When a Sc-on-Zn substitution in zincblende ZnS [#216] (net spin 0 μB at charge +1 and 1 μB at charge 0) is calculated with HSE06 + one-dimensional multiphonon theory (remark: other routes probably dominate; such values missed their lab check badly, and real capture can be far faster), the direct multiphonon capture cross-section at 300 K (electron capture at charge +1) is 1.3e-19 cm², the direct multiphonon capture cross-section at 150 K (electron capture at charge +1) is 3.1e-19 cm², the direct multiphonon capture cross-section at 450 K (electron capture at charge +1) is 7.4e-20 cm², the direct multiphonon capture coefficient at 300 K (electron capture at charge +1) is 3.4e-12 cm³/s and the activation energy of the capture cross-section near 300 K (electron capture at charge +1) is -0.04 eV.
We ran HSE06 + one-dimensional multiphonon theory on a complex of a substitutional In impurity and a substitutional Sn impurity in diamond cubic Si [#227] (net spin 1 μB at charge 0 and 0 μB at charge -1) (remark: the pair isn't bound at some charges; from an extrapolated curve; other routes probably dominate; such values missed their lab check badly, and real capture can be far faster) and found that its direct multiphonon capture cross-section at 300 K (electron capture at charge 0) is 1.9e-22 cm², its direct multiphonon capture cross-section at 450 K (electron capture at charge 0) is 8.1e-21 cm², its direct multiphonon capture coefficient at 300 K (electron capture at charge 0) is 4e-15 cm³/s, its activation energy of the capture cross-section near 300 K (electron capture at charge 0) is 0.25 eV, its direct multiphonon capture cross-section at 300 K (hole capture at charge -1) is 9.6e-15 cm² and its direct multiphonon capture cross-section at 150 K (hole capture at charge -1) is 4.1e-15 cm².
When a complex of a Hf-on-In substitution and the Ga vacancy in monoclinic indium gallium zinc oxide InGaZnO4 [#10] (with its cations ordered, on the In site with 6 O neighbours at a mean 2.19 Å, net spin 3 μB at charge +3 and 2 μB at charge +2) is calculated with HISS + one-dimensional multiphonon theory with HSE06 coupling (remark: the same atoms are lower as another defect; the spin is unsure; an unsure charge correction; from an extrapolated curve; other routes probably dominate; such values missed their lab check badly, and real capture can be far faster), the direct multiphonon capture cross-section at 300 K (electron capture at charge +3) is 1.5e-19 cm².
We ran r2SCAN + one-dimensional multiphonon theory with HSE06 coupling on a complex of a substitutional Si impurity and H in an interstitial position in diamond (C) (net spin 1 μB at charge 0 and 0 μB at charge -1, in a metastable form at charge 0) (remark: the pair isn't bound at some charges; other routes probably dominate; such values missed their lab check badly, and real capture can be far faster) and found that its direct multiphonon capture cross-section at 300 K (electron capture at charge 0) is 2.8e-23 cm².
When a complex of the In vacancy and the O vacancy in bixbyite In2O3 [#206] (on the In site with 6 O neighbours at a mean 2.19 Å, net spin 1 μB at charge +2 and 0 μB at charge +1) is calculated with DD-r2SCAN + one-dimensional multiphonon theory with HSE06 coupling (remark: one charge is never the lowest (negative U); other routes probably dominate; such values missed their lab check badly, and real capture can be far faster), the direct multiphonon capture cross-section at 300 K (electron capture at charge +2) is 6.7e-17 cm².
When a Cr-on-Sn substitution in tetragonal rutile SnO2 (net spin 2 μB at charge +2 and 1 μB at charge +1) is calculated with DD-r2SCAN + one-dimensional multiphonon theory with HSE06 coupling (remark: the spin is unsure; such values missed their lab check badly, and real capture can be far faster), the direct multiphonon capture cross-section at 300 K (hole capture at charge +1) is 1.4e-17 cm².
We ran r2SCAN + one-dimensional multiphonon theory with HSE06 coupling on a complex of a Mg-on-Zn substitution and the O vacancy in zincite (ZnO) (net spin 1 μB at charge +1 and 0 μB at charge 0) (remark: one charge is never the lowest (negative U); the pair isn't bound at some charges; near or past the s-wave limit, so it only shows fast capture; such values missed their lab check badly, and real capture can be far faster) and found that its direct multiphonon capture cross-section at 300 K (electron capture at charge +1) is 1.8e-12 cm².
When the Y vacancy in C-type Y2O3 (on the Y site with 6 O neighbours at a mean 2.28 Å, net spin 2 μB at charge +1 and 1 μB at charge 0) is calculated with DD-r2SCAN + one-dimensional multiphonon theory with HSE06 coupling (remark: the carrier changes its orbital on the way; the host also self-traps holes; from an extrapolated curve; such values missed their lab check badly, and real capture can be far faster), the direct multiphonon capture cross-section at 300 K (hole capture at charge 0) is 3.4e-15 cm².
We ran HSE06 + one-dimensional multiphonon theory on Cr on Ti's site in tetragonal SrTiO3 [I4/mcm] (net spin 2 μB at charge 0 and 3 μB at charge -1) (remark: the carrier changes its orbital on the way; depends on the cell's size; may include a distortion of the host itself; from an extrapolated curve; other routes probably dominate; such values missed their lab check badly, and real capture can be far faster) and found that its direct multiphonon capture cross-section at 300 K (hole capture at charge -1) is 9e-16 cm², its direct multiphonon capture cross-section at 150 K (hole capture at charge -1) is 1.4e-15 cm², its direct multiphonon capture cross-section at 450 K (hole capture at charge -1) is 6.6e-16 cm², its direct multiphonon capture coefficient at 300 K (hole capture at charge -1) is 5.9e-09 cm³/s and its activation energy of the capture cross-section near 300 K (hole capture at charge -1) is -0.02 eV.
We ran DD-r2SCAN + one-dimensional multiphonon theory with HSE06 coupling on a complex of a substitutional Si impurity and a single vacancy in Ge-I (net spin 2 μB at charge -2 and 1 μB at charge -3) (remark: the spin is unsure; the pair isn't bound at some charges; depends on the cell's size; from an extrapolated curve; other routes probably dominate; such values missed their lab check badly, and real capture can be far faster) and found that its direct multiphonon capture cross-section at 300 K (electron capture at charge -2) is 4.5e-17 cm².
When a Mn-on-Si substitution in β-SiC (net spin 4 μB at charge -1 and 5 μB at charge -2) is calculated with r2SCAN + one-dimensional multiphonon theory with HSE06 coupling (remark: one charge would lose its carrier to a band; from an extrapolated curve; other routes probably dominate; such values missed their lab check badly, and real capture can be far faster), the direct multiphonon capture cross-section at 300 K (hole capture at charge -2) is 1.3e-24 cm².
When As on Te's site in zinc-blende CdTe [F-43m] (net spin 1 μB at charge 0 and 0 μB at charge -1) is calculated with DD-r2SCAN + one-dimensional multiphonon theory with HSE06 coupling (remark: one charge is never the lowest (negative U); from an extrapolated curve; near or past the s-wave limit, so it only shows fast capture; such values missed their lab check badly, and real capture can be far faster), the direct multiphonon capture cross-section at 300 K (hole capture at charge -1) is 6.6e-13 cm².
We ran HISS + one-dimensional multiphonon theory with HSE06 coupling on a Mg-on-Ge substitution in α-quartz GeO2 (net spin 0 μB at charge 0 and 1 μB at charge -1, in a metastable form at charge -1) (remark: it has rearranged away from the named sites; one vibration describes it poorly; such values missed their lab check badly, and real capture can be far faster) and found that its direct multiphonon capture cross-section at 300 K (electron capture at charge 0) is 1.2e-21 cm².
When Ti on Si's site next to interstitial H in beta-Si3N4 [P63/m] (net spin 0 μB at charge +1 and 1 μB at charge 0, in a metastable form at charge 0) is calculated with r2SCAN + one-dimensional multiphonon theory with HSE06 coupling (remark: other routes probably dominate; depends on where the coupling is taken; such values missed their lab check badly, and real capture can be far faster), the direct multiphonon capture cross-section at 300 K (hole capture at charge 0) is 1.5e-21 cm².
When a complex of a N-on-O substitution and a N-on-O substitution in m-HfO2 (on the O site with 3 Hf neighbours at a mean 2.08 Å and the O site with 3 Hf neighbours at a mean 2.08 Å, net spin 1 μB at charge +1 and 0 μB at charge 0) is calculated with HSE06 + one-dimensional multiphonon theory (remark: it has rearranged away from the named sites; one charge is never the lowest (negative U); other routes probably dominate; such values missed their lab check badly, and real capture can be far faster), the direct multiphonon capture cross-section at 300 K (electron capture at charge +1) is 1.2e-21 cm², the direct multiphonon capture cross-section at 150 K (electron capture at charge +1) is 3.6e-22 cm², the direct multiphonon capture cross-section at 450 K (electron capture at charge +1) is 6e-21 cm², the direct multiphonon capture coefficient at 300 K (electron capture at charge +1) is 1.1e-14 cm³/s and the activation energy of the capture cross-section near 300 K (electron capture at charge +1) is 0.08 eV.
We ran r2SCAN + one-dimensional multiphonon theory with HSE06 coupling on Hf on Ga's site next to a vacancy of Ga in beta-Ga2O3 [C2/m] (on the Ga site with 4 O neighbours at a mean 1.84 Å and the Ga site with 4 O neighbours at a mean 1.84 Å, net spin 2 μB at charge 0 and 1 μB at charge -1) (remark: it has rearranged away from the named sites; one charge is never the lowest (negative U); such values missed their lab check badly, and real capture can be far faster) and found that its direct multiphonon capture cross-section at 300 K (electron capture at charge 0) is 2.1e-21 cm².